Calculated properties

We ran RPBE on a (102)-oriented surface of Pd5B (P21/c) and found that its WF is 4.86 eV. We ran DFT (r2SCAN) on a (100)-oriented surface of rock-salt lanthanum monoxide and found that its WF is 2.47 eV. We ran DFT (r2SCAN) on a (201)-oriented surface of ErPtSi (Pnma) and found that its WF is 3.64 eV. We ran DFT (r2SCAN) on the (01-12) surface of Sc4Pd3In (R-3m) and found that its WF is 3.35 eV. We ran DFT (r2SCAN) on a (100)-oriented surface of Li4MgHg (P21/m) and found that its WF is 3.10 eV. We ran DFT (r2SCAN) on a (10-10)-oriented surface of Zr5PdSb3 (P63/mcm) and found that its WF is 4.06 eV. When the (001) surface of Nd2CoGe2 (C2/m) (no spin) is calculated with DFT (PBEsol), the WF is 2.67 eV. We ran DFT (r2SCAN) on a (111)-oriented surface of Fe3Pt4Ga (Pmmm) and found that its WF is 4.72 eV. When a (100)-oriented surface of Sc5Si2Te2 (Cmce) is calculated with DFT (r2SCAN), the WF is 3.77 eV. We ran DFT (r2SCAN) on a (114)-oriented surface of Mg3Pd3Zn2 (Immm) and found that its WF is 4.20 eV. When a (331)-oriented surface of Co2VGe (Fm-3m) is calculated with DFT (r2SCAN), the WF is 4.22 eV. We ran DFT (r2SCAN) on a (100)-oriented surface of Mn2Pd7Sn3 (I4/mmm) and found that its WF is 4.57 eV. We ran DFT (r2SCAN) on the (010) surface of Hf5Ge4 (Pnma) and found that its WF is 4.91 eV. When the (150) surface of ScGe2 (Cmcm) is calculated with DFT (r2SCAN), the WF is 4.30 eV. When the (100) surface of KCuSn3 (I4mm) is calculated with DFT (r2SCAN), the WF is 3.65 eV. We ran DFT (r2SCAN) on a (110)-oriented surface of tetragonal pentamolybdenum trisilicide (I4/mcm) and found that its WF is 4.78 eV.